Simulation summary

1. tetragonal Ra2SH2 (I4/mmm, tetragonal): SCAN0 strong-absorption onset (α = 10 μm⁻¹) 4.996 eV, power reflection coefficient at 589 nm 11.71 %, index of refraction n for 589 nm light 2.041, k at 589 nm 0.000, index of refraction n for 193 nm light 2.707, k at 193 nm 0.869
2. orthorhombic intermetallic TiMoNiRu5 (Pmm2, orthorhombic): DFT-PBEsol density of states within about 0.2 eV of the Fermi energy 0.875 states/eV per atom